Simulation summary

crystal & space group & system & method & remark & result \\
\hline
As2 Be2 Li1 Na1(11$\bar{2}$0) surface & #164 & d$_{slab}$ = 9.5 Å & hybrid DFT (HSE06) & - & surface energy 0.61 J/m2 \\
CsKMgPb & P21/m & Rb substituting for Cs, 12.5% Rb & LAK & - & calculated gap between filled and empty levels 0.116 eV \\
Hf4 Pd1 Rh1(010) surface & #65 & d$_{slab}$ = 10.5 Å & DFT (r2SCAN) & - & surface energy 2.61 J/m2 \\
Ag2 Au3(110) surface & #83 & d$_{slab}$ = 18.0 Å & r²SCAN+D3(BJ)+SOC & doubtful: it includes the strain energy of another functional's geometry & surface energy 1.57 J/m2 \\
Cl6 Cs2 Cu1 Mn1(100) surface & #139 & d$_{slab}$ = 3.6 Å & r²SCAN+rVV10 & - & magnetic moment 0.40 μB/atom \\
S1 Zr2(11$\bar{2}$0) surface & #164 & d$_{slab}$ = 7.0 Å & r²SCAN+SOC & - & work function 3.31 eV \\
B2 Ba2 Cl1 O6 Yb1 & #11 & - & hybrid DFT (HSE06) & - & density of states within about 0.4 eV of the Fermi level 0.208 states/eV per atom \\
Hf2 In1 Mn1 & #123 & - & DFT (PBEsol) & - & volume 18.2 Å³/atom \\
Ba1 Ga2 Ni2 & #139 & neutral Ni vacancy, cell size N$_{atoms}$ = 25 & DFT (r2SCAN) & - & density of states within about 0.4 eV of the Fermi level 0.639 states/eV per atom \\
Co4PtNi2 & R3m & (11-20) surface, 3.8 Å film & EV93 & - & magnetic moment 1.35 μB/atom \\
Fe3PtNi3 & I4mm & Pd substituting for Ni (next to 8 Fe and 4 Ni), 1 in 15 & DFT (r2SCAN) & - & density of states within about 0.4 eV of the Fermi level 0.847 states/eV per atom; spin polarisation near the Fermi level -61.56 %; net spin moment of the cell 54.63 μB; largest spin moment on one atom 3.024 μB \\
Ge1 Mn1 Pt1(11$\bar{2}$0) surface & #187 & d$_{slab}$ = 8.5 Å & hybrid DFT (HSE06) & doubtful: it includes the strain energy of another functional's geometry & surface energy 1.25 J/m2 \\
Ag4 Al1 Mg3 & #139 & - & SOGGA & doubtful: it includes the strain energy of another functional's geometry & formation energy -0.22 eV/atom \\
Cu1 Ga2 Te4 & #121 & neutral H interstitial, 35-atom cell, chemical potentials of the pure elements & DFT (r2SCAN) & - & formation energy 0.39 eV \\
Pt1 Ta1 & #129 & neutral Ta antisite on the Pt site, Pt-rich case, periodic cell with 32 atoms & r²SCAN+SOC & doubtful: it includes the strain energy of another functional's geometry & formation energy 3.52 eV \\
Ag3 In3 Mg1(10$\bar{1}$1) surface & #148 & d$_{slab}$ = 12.7 Å & DFT (PBEsol) & - & surface energy 0.84 J/m2 \\
CsCl-type LaAg & Pm-3m & - & hybrid DFT (HSE06) & - & density of states within about 0.2 eV of the Fermi level 0.632 states/eV per atom; mean Fermi velocity 6.671 10⁵ m/s \\
Ba5 O14 V5 & #164 & As dopant on an O site (2-fold site), 1 out of 14 & DFT (PBEsol) & doubtful & substitution energy 4.28 eV \\
Cd6 S1 Te5 & #156 & neutral Cd vacancy (site 4 of 6), cell size N$_{atoms}$ = 36 & DFT (PBEsol) & doubtful & net spin moment of the cell 0.218 μB; largest spin moment on one atom 0.035 μB \\
NaSrLaF6 & P3 & O substituting for F (next to 8 F, 1 La, 1 Na and 2 Sr), 8.33% O & hybrid DFT (HSE06) & - & calculated widest gap near the Fermi level 4.012 eV; calculated gap between filled and empty levels 3.667 eV; net spin moment of the cell 1 μB; largest spin moment on one atom 0.912 μB \\
ordered In$_{0.5}$Ga$_{0.5}$F$_{3}$ & #163 & neutral F vacancy, 48-atom cell, chemical potentials of the pure elements & DFT (PBEsol) & - & formation energy 4.89 eV \\
Hf2 S5 Se1 Sn1 & #8 & sheet, 2L & r²SCAN+D3(BJ) & doubtful & ionization potential 6.56 eV \\
orthorhombic palladium monosilicide & - & In dopant on a Pd site, 1 out of 16 & DFT (r2SCAN) & - & density of states within about 0.4 eV of the Fermi level 0.305 states/eV per atom \\
As1 Sb7 Sc6 Y2 & #44 & - & SevenNet-l3i5 (machine-learned potential) & - & transverse speed of sound in a polycrystal 2.165 km/s; elastic Debye temperature 243.3 K \\
Hf1 K2 O6 Po1 & #225 & Nb dopant on a Hf site, 1 out of 4 & hybrid DFT (HSE06) & - & calculated gap between filled and empty levels 0.000 eV \\
ordered InP$_{0.5}$As$_{0.5}$ & #156 & neutral In antisite on the As site, 36-atom cell, chemical potentials of the pure elements & WC & doubtful: it includes the strain energy of another functional's geometry & formation energy 0.16 eV \\
high-temperature Ru$_{2}$Ge$_{3}$ & - & Mo dopant on a Ge site (5-fold site), Mo doping level: 8.33% & DFT (r2SCAN) & - & lattice constant a 5.752 Å; lattice constant c 9.348 Å; mean distance from the doped site to its 2 nearest neighbours 2.488 Å; change in volume per atom 1.319 % \\
Ba1 N3 Sr2 Ta1 & #38 & - & DFT (PBEsol) & - & formation energy -0.96 eV/atom \\
Ni3 Ru4(001) surface & #12 & d$_{slab}$ = 22.8 Å & hybrid DFT (HSE06) & - & work function 4.76 eV \\
Ba1 Mo1 O3 & #194 & Sc dopant on a Mo site, 1 out of 8 & DFT (r2SCAN) & - & density of states within about 0.4 eV of the Fermi level 0.381 states/eV per atom \\
Br1 Cl2 I1 Nb1 & #71 & neutral Br vacancy, cell size N$_{atoms}$ = 30 & rVV10 & - & calculated gap between filled and empty levels 0.000 eV \\
Bi2 S2 Sb4 Te7 & #156 & neutral Sb antisite on the S site (6-fold site), 45-atom cell, chemical potentials of the pure elements & TM & doubtful: it includes the strain energy of another functional's geometry & formation energy 1.62 eV \\